| crystal | symmetry | case | theory | remark | result | measured |
|---|---|---|---|---|---|---|
| La₂CCl₂ | #164 | - | HSE06+D3(BJ) | - | calculated direct gap E_g,dir 1.168 eV; hole effective mass (harmonic mean over directions) 2.093 m0 | - |
| InGa₃PAs₃ | #25 | - | r²SCAN | - | calculated direct gap E_g,dir 0.767 eV | - |
| FeS | #194 | - | HSEsol | doubtful: a missing or small moment may come from starting with too little spin, or none | calculated direct gap E_g,dir 0.654 eV | FeS (P-62c): band gap 0.1 eV (p-type) |
| LiCa₂AgCl₆ | #146 | +2% biaxial strain parallel to (0001), zero out-of-plane strain | HSE06 | - | calculated direct gap E_g,dir 5.246 eV; hole effective mass (harmonic mean over directions) 2.685 m0; strain energy 3.381 meV/atom; average in-plane normal stress (+ tensile, − compressive) 1.151 GPa | - |